We ran EAM (force field) on AlCu₂Ni₃ in C2/m, #12 (remark: doubtful: the cell is unstable against strain in DFT) and found that its stiffness matrix element C44 is 26.97 GPa, its ν (Hill average) is 0.386, its aggregate compressional wave velocity VP is 4.300 km s⁻¹, its vt (polycrystal) is 1.850 km s⁻¹ and its θD from the mean sound velocity is 268.0 K. When indium sesquioxide in C2/m, #12 is calculated with PBEsol, the theoretical VBM–CBM gap is 0.8 eV. When In2O3 (cubic, Ia-3) is measured, the band gap is 2.8 eV (direct). We ran r²SCAN+SOC on MnLiTl₂H₆ in P3̄m1, #164 (P = 2 GPa) and found that its theoretical VBM–CBM gap is 0.0 eV. When W₅Ti₄ in P3̄m1, #164 is calculated with r²SCAN+SOC, the DOS within ~0.2 eV of EF is 1.210 states/eV per atom. When RbNaPb2Bi2 in P3m1 is calculated with r²SCAN+SOC, the ΔEf is -0.3 eV per atom. When MoTaCr₂C₄ in Pmm2, #25 (Pmm2 site ordering, fraction of unlike pairs = 67%) is calculated with r2SCAN, the lattice parameter a is 2.853 Å, the cell length b is 5.487 Å, the c lattice constant is 4.947 Å, the crystallographic density Dx is 9.198 g/cm^3 and the mean nearest-neighbour distance is 2.093 Å. When sodium hexafluorotantalate in Fm3̄m, #225 (+1% (111) biaxial strain) is calculated with PET-OMat-S+D3(BJ) (machine-learned potential), the elastic strain energy is 0.275 meV atom⁻¹ and the mean in-plane normal stress in the tension-positive convention is 0.240 GPa. We ran MS0 on rubidium tetrafluoroaurate(III) in P4/mmm, #123 (P = 5 GPa) and found that its DOS within ~0.2 eV of EF is 0.141 states/eV per atom. When LaAgSeTe in R-3m is calculated with BLYP, the hole effective mass (harmonic mean over directions) is 0.692 m₀. We ran HSE06 on Cu₃Zn₄ in I4/mmm, #139 (+3% [110] uniaxial strain, lateral dimensions fixed) and found that its theoretical VBM–CBM gap is 0.0 eV. We ran HSE06+D3 on AlI₂Br in C2/m, #12 and found that its theoretical VBM–CBM gap is 4.4 eV. When SnCa₆SiO₂ in Fm3̄m, #225 is calculated with r2SCAN, the volume is 22 Å³/atom.